When a neutral Zr vacancy (next to 12 Co and 4 Zr) in Zr3NbCo8 (space group Cm) (36-atom cell, from the pure elements) is calculated with DFT-r2SCAN, the defect formation enthalpy ΔH<sub>f</sub> is 1.49 eV.

When Ba2AgCu (space group R3m) is calculated with r2SCAN+SOC, the average DOS within approximately ±0.2 eV of the Fermi level is 0.685 states/eV per atom and the average Fermi velocity is 3.646 10⁵ m/s.

We ran RS-DDH on Te substituting for Se in Ga2SSe2 (space group Imm2) (1 in 18) and found that its theoretical width of the largest electronic gap close to E<sub>F</sub> is 2.489 eV and its theoretical energy of the lowest unoccupied state relative to the highest occupied state is 2.489 eV.

When a neutral Sn vacancy in Rh5Sn (space group Cmmm) (36-atom cell, Rh-rich) is calculated with DFT-r2SCAN, the defect formation enthalpy ΔH<sub>f</sub> is 2.35 eV.

When ordered YAs<sub>0.5</sub>Sb<sub>0.5</sub> (space group P6<sub>3</sub>/mmc) is calculated with DFT-PBEsol, the bulk modulus B is 73 GPa.

We ran DFT-r2SCAN on intermetallic CaMg<sub>3</sub> (space group P6<sub>3</sub>/mmc) and found that its a-axis lattice constant is 6.846 angstrom and its unit-cell parameter c is 5.295 angstrom.

When a neutral Mn monovacancy in BaMnPF (space group P4/nmm) (calculated in a cell of 32 atoms) is calculated with DFT-PBEsol, the average outward breathing displacement of the defect's nearest neighbours is -0.017 angstrom and the largest displacement of a host atom is 0.102 angstrom.

We ran DFT-HSE06 on Ba<sub>4</sub>As<sub>2</sub>O (space group I4mm) and found that its theoretical minimum direct energy gap is 1.298 eV.

We ran DFT-r2SCAN on the (010) intermetallic Ba<sub>3</sub>Pd<sub>2</sub>Cu<sub>2</sub> surface (space group C2/m) (film 4.4 angstroms in thickness) and found that its work function Φ is 2.02 eV.

We ran HISS on the (001) silver(I) selenate surface (space group Fddd) (film 12.5 angstroms in thickness) and found that its theoretical minimum direct energy gap is 3.506 eV.

When substitutional Ga on the Si site in manganese aluminum silicide (Mn<sub>2</sub>AlSi) (space group P4/mmm) (1 of 8 replaced) is calculated with DFT-PBEsol, the average DOS within approximately ±0.4 eV of the Fermi level is 0.898 states/eV per atom, the degree of spin polarisation around E<sub>F</sub> is -61.80 %, the total magnetic moment per cell is 21.11 Bohr magnetons and the largest atomic spin magnetic moment is 1.378 Bohr magnetons.

We ran DFT-PBEsol on substitutional Co on the Cr site in intermetallic TiCr<sub>2</sub> (space group Fd-3m) (Co doping level: 25%) and found that its average DOS within approximately ±0.4 eV of the Fermi level is 1.146 states/eV per atom.

When the (100) ordered Cd<sub>0.5</sub>Zn<sub>0.5</sub>O surface (space group Pna2<sub>1</sub>) (film 14.7 angstroms in thickness) is calculated with DFT-HSE06, the mean NN distance is 1.989 angstrom, the extent of the slab's atomic coordinates along the surface normal is 12.91 angstrom and the min. internuclear distance is 1.845 angstrom.

When a neutral Al monovacancy (site 1 of 4) in In<sub>2</sub>Al<sub>4</sub>N<sub>3</sub>P<sub>3</sub> (space group P1) (calculated in a cell of 24 atoms) is calculated with DFT-r2SCAN, the largest displacement of a host atom is 1.051 angstrom.

When the (110) surface of MnRuIrGe (space group F-43m) (4.2 Å film) is calculated with DFT-PBEsol, the magnetic moment is 0.80 μB/atom.

We ran r2SCAN+SOC on the (101) intermetallic HfPd<sub>4</sub>Zn<sub>5</sub> surface (space group P4/mmm) (film 12.1 angstroms in thickness) and found that its average DOS within approximately ±0.2 eV of the Fermi level is 0.403 states/eV per atom.

When the (110) intermetallic Pd<sub>2</sub>AuBi surface (space group Fm-3m) (film 4.6 angstroms in thickness) is calculated with DFT-r2SCAN, the work function Φ is 4.45 eV.

When a (010) slab of scandium gallium nitride (Sc<sub>5</sub>GaN<sub>6</sub>) (space group C2/m) (film 14.1 angstroms in thickness) is calculated with vdW-DF3-opt2, the theoretical band gap E<sub>g</sub> is 0.54 eV.

We ran DFT-r2SCAN on substitutional Zn on the Bi site in copper bismuthate (space group P4/ncc) (1 of 8 replaced) (remark: not the ground state) and found that its substitution energy E<sub>sub</sub> is 0.83 eV.

When hafnium titanium antimonide (HfTi<sub>2</sub>Sb) (space group Cmcm) is calculated with PET-MAD-S 1.6 (machine-learned potential), the lowest q = 0 optical phonon frequency ν<sub>opt</sub> (minus sign if imaginary) is 54.64 cm^-1.

We ran DFT-HSE06 on a neutral Sr interstitial in BaSr2Sc2O6 (space group I4/mmm) (33-atom cell, from the pure elements) (remark: doubtful: it includes the strain energy of another functional's geometry) and found that its defect formation enthalpy ΔH<sub>f</sub> is 5.26 eV.

We ran DFT-HSE06 on the (11-20) surface of LaPdP (space group P63/mmc) (4.2 Å film) and found that its EA is 2.71 eV.

When the (10-10) intermetallic Hf<sub>3</sub>IrAu<sub>2</sub>Al<sub>3</sub> surface (space group P-62m) (film 11.6 angstroms in thickness) is calculated with DFT-PBEsol, the theoretical band gap E<sub>g</sub> is 0.00 eV.

We ran DFT (LDA) on substitutional Ir on the Pt site (site 1 of 3) in barium platinum phosphide (BaPt<sub>2</sub>P<sub>3</sub>) (space group P2<sub>1</sub>/c) (1 of 8 replaced) (remark: doubtful: it includes the strain energy of another functional's geometry) and found that its substitution energy E<sub>sub</sub> is 0.93 eV.

When a neutral Al monovacancy in MgZr<sub>3</sub>Pt<sub>2</sub>PdAl<sub>2</sub> (space group Cm) (relative to the pure elements, supercell of 27 atoms) is calculated with TM (remark: doubtful: it includes the strain energy of another functional's geometry), the defect formation enthalpy ΔH<sub>f</sub> is 2.70 eV.

When intermetallic Ca<sub>3</sub>AgGa<sub>3</sub>Sn<sub>2</sub> (space group P-62m) is calculated with DFT-PBEsol, the bulk modulus B is 54 GPa.

When the (010) double perovskite La<sub>2</sub>CoPtO<sub>6</sub> surface (film 11.6 angstroms in thickness) is calculated with DFT-HSE06, the magnetic moment is 0.30 μB/atom.

We ran DFT-HSE06 on the (11-20) surface of hcp Au (space group P63/mmc) (8.6 Å film) (remark: doubtful) and found that its average DOS within approximately ±0.2 eV of the Fermi level is 0.157 states/eV per atom.

When a nanosheet of bismuth telluride chloride (space group P6<sub>3</sub>mc) (3-layer stack) is calculated with DFT (LDA) (remark: doubtful), the EA is 4.24 eV.

When LaY2Ga3N6 (space group C2) is calculated with DFT-r2SCAN, the electron effective mass m* is 0.63 m_e.

We ran PBEsol+DMFT on Re substituting for Mo in TaMoIr2Co4 (space group Amm2) (1 in 4) and found that its max. long-lived d moment (PM state) is 0.351 Bohr magnetons and its largest instantaneous d-shell magnetic moment is 1.773 Bohr magnetons.

We ran DFT-r2SCAN on NbMo3Al2C2 (space group P3m1) and found that its a-axis lattice constant is 3.041 angstrom and its unit-cell parameter c is 13.54 angstrom.